Computed values

Task: estimate the DFT (PBE) result for HgKRbO<sub>2</sub> in I4mm (+2.4% uniaxial strain along [001]) (remark: doubtful).
Answer: shortest O–neighbor distance in the first coordination shell 2.008 angstrom and longest center-to-vertex distance in the O coordination polyhedron 2.011 angstrom

Task: estimate the DFT (PBE) result for WMoO6 in P21/m (at 8 GPa) (remark: doubtful).
Answer: shortest O–neighbor distance in the first coordination shell 1.716 angstrom

Q: What does DFT (PBEsol) give for TiGeO4 in P21/c?
A: The shortest O–neighbor distance in the first coordination shell is 1.882 angstrom and the longest center-to-vertex distance in the O coordination polyhedron is 1.964 angstrom.